DFT results

According to r2SCAN+rVV10, the reaction C2H5O* + H2O → EtOH + OH* at a full inhibitor layer of ethanol (bound by EtOH + OH* → C2H5O* + H2O; 4.7 per nm²) on OH-terminated amorphous Ta2O5 (4.7 OH nm⁻²) (1.27 nm² cell) (remark: one patch of a glass that a learned potential made; the slab has a lower form) has a H-O distance at the transition state (a bond that the reaction forms) of 1.18 Å, a O-Ta distance at the transition state (a bond that the reaction forms) of 2.16 Å, a O-H distance at the transition state (a bond that the reaction breaks) of 1.24 Å, a O-Ta distance at the transition state (a bond that the reaction breaks) of 2.09 Å, a lower bound on the transition state's imaginary frequency of 897 cm-1 and a zero-point correction to the transition-state energy (relative to the separated reactants) of -0.01 eV.
At the r2SCAN+rVV10 level, the reaction C8H18O3P* + H2 → OctPO3H2 + H* at a full inhibitor layer of octylphosphonic acid (bound by OctPO3H2 + OH* → PC8H18O3* + H2O; 4.1 per nm²) on OH-terminated amorphous SiO2 (4.1 OH nm⁻²) (1.45 nm² cell) (remark: one patch of a glass that a learned potential made; the reference surface relaxed to a lower form; the slab has a lower form) shows a H-O distance at the transition state (a bond that the reaction forms) of 1.39 Å, a H-Si distance at the transition state (a bond that the reaction forms) of 1.71 Å, a H-H distance at the transition state (a bond that the reaction breaks) of 0.90 Å, a O-Si distance at the transition state (a bond that the reaction breaks) of 2.43 Å, a lower bound on the transition state's imaginary frequency of 693 cm-1 and a zero-point correction to the transition-state energy (relative to the separated reactants) of 0.13 eV.
According to r2SCAN+rVV10, the reaction O-H* + RuO4 → O-RuO3(OH)* on GaN(0001) fully covered by OH and H2O in a 3:1 ratio, one per top Ga site (1.05 nm² cell) (remark: other bonds change too; the polar slab has an unscreened field; the slab has a lower form) has a H-O distance at the transition state (a bond that the reaction forms) of 1.13 Å, a Ru-O distance at the transition state (a bond that the reaction forms) of 2.01 Å, a O-H distance at the transition state (a bond that the reaction breaks) of 1.27 Å, a lower bound on the transition state's imaginary frequency of 235 cm-1 and a zero-point correction to the transition-state energy (relative to the separated reactants) of -0.05 eV.
At the r2SCAN+rVV10 level, the reaction RuCp2 → C10H9Ru* + H* (by C-H scission, with the H going to the surface's O; RuCp2 = bis(cyclopentadienyl)ruthenium) on Mo(110) surface covered by half a monolayer of oxygen on triply coordinated sites in a (2×1) pattern (1.12 nm² cell) shows a H-O distance at the transition state (a bond that the reaction forms) of 1.64 Å, a C-H distance at the transition state (a bond that the reaction breaks) of 1.66 Å and a lower bound on the transition state's imaginary frequency of 458 cm-1.
At the r2SCAN+rVV10 level, the reaction Mo(CO)2(NO)* + H2 → MoH(CO)2(NO)* + H* (with that H on an atom that held the fragment) on amorphous WO3 with 4.1 OH per nm² (a model of tungsten's native oxide), carrying the product of O-H* + Mo(MeCp)(CO)2(NO) → O-Mo(CO)2(NO)* + MeCpH (1.46 nm² cell) (remark: one patch of a glass that a learned potential made; the precursor's own reaction is doubtful) shows a H-O distance at the transition state (a bond that the reaction forms) of 1.04 Å, a Mo-H distance at the transition state (a bond that the reaction forms) of 1.87 Å, a H-H distance at the transition state (a bond that the reaction breaks) of 1.42 Å and a lower bound on the transition state's imaginary frequency of 351 cm-1.
At the r2SCAN+rVV10 level, the reaction C11H19O2* + H2O → Hthd + OH* at a full inhibitor layer of 2,2,6,6-tetramethyl-3,5-heptanedione (enol) (bound by Hthd + OH* → C11H19O2* + H2O; 1.7 per nm²) on OH-terminated amorphous HfO2 (6.7 OH nm⁻²) (1.19 nm² cell) (remark: crowded by its periodic images; one patch of a glass that a learned potential made) shows a H-O distance at the transition state (a bond that the reaction forms) of 0.98 Å, a O-Hf distance at the transition state (a bond that the reaction forms) of 2.26 Å, a O-H distance at the transition state (a bond that the reaction breaks) of 2.19 Å, a O-Hf distance at the transition state (a bond that the reaction breaks, shorter of two) of 2.32 Å, a O-Hf distance at the transition state (a bond that the reaction breaks, longer of two) of 2.49 Å and a lower bound on the transition state's imaginary frequency of 199 cm-1.
According to r2SCAN+rVV10, the reaction O-H* + RuO4 → O-RuO3(OH)* on amorphous Al2O3 with 7.2 OH per nm² (1.11 nm² cell) (remark: one patch of a glass that a learned potential made; the slab has a lower form) has a H-O distance at the transition state (a bond that the reaction forms) of 1.01 Å, a Ru-O distance at the transition state (a bond that the reaction forms) of 2.81 Å, a O-H distance at the transition state (a bond that the reaction breaks) of 1.60 Å, a lower bound on the transition state's imaginary frequency of 180 cm-1 and a zero-point correction to the transition-state energy (relative to the separated reactants) of 0.00 eV.
According to r2SCAN+rVV10, the reaction RuCp2 → C10H9Ru* + H* (by C-H scission, with the H going to the surface's O; RuCp2 = bis(cyclopentadienyl)ruthenium) on W(110) surface covered by half a monolayer of oxygen on triply coordinated sites in a (2×1) pattern (1.13 nm² cell) has a H-O distance at the transition state (a bond that the reaction forms) of 1.67 Å, a C-H distance at the transition state (a bond that the reaction breaks) of 1.64 Å and a lower bound on the transition state's imaginary frequency of 439 cm-1.